Within r2SCAN, trigonal PbBAsO5 [P3_1, no. 144] is found to have an electron mass (in the ab plane) of 0.87 m_e and an electron mass (along c) of 0.75 m_e.
Within r2SCAN, monoclinic NpBi2Na3S6 [C2/m, no. 12] is found to have a mean Bader charge (Na) of 0.87 e, a mean Bader charge (Bi) of 1.37 e, a mean Bader charge (Np) of 1.89 e and a mean Bader charge (S) of -1.20 e.
K4U3TiO12 [I4/mmm] was studied in r2SCAN+U, where its net magnetic moment equals 0.00 μB per atom.
Ba2GaSbAs [P21/m] was studied in r2SCAN+rVV10, where its mean Bader charge (Ba) equals 1.28 e, its mean Bader charge (Ga) equals -0.07 e, its mean Bader charge (Sb) equals -1.07 e and its mean Bader charge (As) equals -1.42 e.
orthorhombic Al2Ga2NiY [Cmcm, no. 63] was studied in r2SCAN, where its elastic constant (C11) equals 185 GPa, its elastic constant (C12) equals 39.1 GPa, its elastic constant (C13) equals 72.5 GPa, its elastic constant (C22) equals 187 GPa, its elastic constant (C23) equals 63.5 GPa and its elastic constant (C33) equals 145 GPa.
Within r2SCAN+U, monoclinic UAgNa2Cl8 [P2/m, no. 10] is found to have a band centre from the valence band top (filled shells, Cl 3p) of -2.88 eV.
Within r2SCAN+rVV10, monoclinic Bi2La4SbAs [P2/m, no. 10] is found to have a volume of 34.2 Å³ per atom.
LiPu4Tl5 [P4/mmm] was studied in r2SCAN, where its mean Bader basin volume (Li) equals 3.8 Å³, its mean Bader basin volume (Pu) equals 24.9 Å³ and its mean Bader basin volume (Tl) equals 31.2 Å³.